Sb4SiTe7 in P-3m1 / r²SCAN+rVV10 / gap slope with pressure -223 meV/GPa / calculated gap slope with log volume 6.83 eV / calculated least direct gap slope with log volume 6.83 eV / hydrostatic bulk modulus 30.6 GPa
hexagonal LaRhPdIn in P$\bar{6}$m2 / DFT (r2SCAN) / states at the Fermi level 0.54 per eV per atom